Computed values

| crystal | system | theory | remark | result |
|---|---|---|---|---|
| GaMe3 adsorbed on fluorinated wurtzite ZnO(0001), with 5.6 bridging F per nm² | coverage 0.92 per nm², intact | r²SCAN+rVV10 | the slab has an unscreened polarization field | shortest bond from adsorbate Ga to surface F 2.06 Å; largest change in Ga-C bond length on adsorption 0.044 Å |
| I_Se-doped wurtzite CdSe (P63mc, 1.39% of Se sites, 2.4×10²⁰ cm⁻³) | neutral dopants in a periodic supercell, lattice constants fixed at the undoped r2SCAN+rVV10 values, without SOC | LAK on r²SCAN geometries | the same calculation in HSE06 missed its lab check | Fermi level above the valence band edge 2.210 eV; rise of the absorption edge 0.831 eV; optical effective mass of the electrons 0.270 m_e; unscreened plasma energy 1.12 eV |
| the reaction RuCl2(CO)3* → RuCl(CO)3* + Cl* on Al-terminated RuAl(100) precovered with 3.7 C2H5 per nm² | 1.07 nm² cell | harmonic transition-state theory on optB88-vdW//rev-vdW-DF2 | the same calculation in rev-vdW-DF2 missed its lab check on clean surfaces' barriers; the layer rearranges into a higher form than its reference, and a lower one may exist; may be too fast, as any rise to the separated fragments isn't counted | log10 of the forward rate constant in s⁻¹ (200 °C) 6.6; log10 of the forward rate constant in s⁻¹ (300 °C) 7.7; log10 of the forward rate constant in s⁻¹ (400 °C) 8.4; log10 of the reaction probability per collision from the gas (300 °C, if the layer doesn't block it) 0.0 |
| β-Si3N4(0001) with 6.0 OH and 6.0 NH per nm² | band of the N-H stretch of hydrogen-bonded NH bonded to two Si (one mode per cell) at the reacting site before the step O-H* + Hf(NMe2)4 → O-Hf(NMe2)3* + HNMe2, 1.5 nm² cell | rev-vdW-DF2 | - | mean length of the stretching bonds 1.032 Å |
| free-standing (111) slab of polar orthorhombic (Pca21) HfO2 with 2 cation layers | bulk P ∥ c, 1×2 cell, 1 × (O²⁻ addition at the +P face, O²⁻ removal at the −P face) per 90 Å² cell, ±P as cut | HSE06 on r²SCAN+rVV10 geometries | not checked against measurements; the film left that phase as it relaxed, and what it became depends on the search; the k-mesh can miss a band edge | electron affinity (polarization's negative face) 2.04 eV |
| antipolar orthorhombic Pbca HfO2 with a beryllium cation fraction of 3.12% and a compensating oxygen-vacancy concentration of 1.56% of O sites | 0% biaxial strain relative to the polar phase's (001) plane, lowest-energy orientation for this phase, one Hf31BeO63 SQS cell | LDA | not checked against measurements | shortest edge of the pseudocubic cell 4.957 Å; middle edge of the pseudocubic cell 4.992 Å; longest edge of the pseudocubic cell 5.182 Å |
| m-ZrO2 | O-Nb pair (O_i–Nb_Zr), charge 0, spin 1/2, about C1 symmetry, nucleus: Zr with 8 O at 2.05 to 2.38 Å, 2.19 Å from the atom with the most spin | PBEsol on HSE06 geometries | this charge is never the stable one; the isotropic part lacks core polarization | axial ⁹¹Zr hyperfine coupling b (A∥ = a + 2b) 0.34 MHz |
| reaction Al(CH3)3* → Al(CH3)2* + CH3* on Al/Ni-terminated NiAl(110) precovered with 1.2 dmap per nm² | 1.64 nm² cell, dmap: 1-dimethylamino-2-propoxide | rev-vdW-DF2 | this method missed its lab check on clean surfaces' barriers; counts from the reactant's rearranged layer; the top may be too high, as its layer is in a higher form than the reactant's; the search may have missed a lower arrangement of the layer | energy of the transition state relative to the gas-phase reactant -0.58 eV |